Task: estimate the r2SCAN+SOC result for a neutral Ti-on-W antisite (next to 4 Ta, 3 Ti and 1 W) in TiTaW2 (P-3m1) (36-atom cell, from the pure elements) (remark: doubtful: it includes the strain energy of another functional's geometry).
Answer: formation energy E_f 0.2 eV

Q: What does r2SCAN give for a neutral vacant platinum site (Va_Pt) in cubic ScRhPtZn (F-43m, cubic) (32-atom cell, from the pure elements)?
A: The formation energy E_f is 2.1 eV.

Q: What does r2SCAN+rVV10 give for a neutral Be vacancy in BeNi2Si (P4/mmm) (32-atom cell, from the pure elements)?
A: The formation energy E_f is 1.5 eV.

Task: estimate the HSE06 result for a neutral vacant antimony site (Va_Sb) in monoclinic Pd5Cu2Sb (C2/m, monoclinic) (32-atom cell, from the pure elements) (remark: doubtful: it includes the strain energy of another functional's geometry).
Answer: formation energy E_f 3.2 eV